Simulation summary

wurtzite AlN in P63mc, Y on Al's site next to a vacancy of N, charge 0, spin 1/2, about Cs symmetry, nucleus: N with 4 Al at 1.87 to 1.89 Å, 4.18 Å from the atom with the most spin, mean of 2 alike | HSE | isotropic ¹⁴N hyperfine coupling a: 8.29 MHz | axial ¹⁴N hyperfine coupling b (A∥ = a + 2b): 1.09 MHz | quadrupole coupling eQVzz/h of ¹⁴N: -0.08 MHz | net spin on the atom (in its Voronoi cell): 0.021 electrons | net s spin on the atom (in its PAW sphere): 0.003 electrons | net p spin on the atom (in its PAW sphere): 0.013 electrons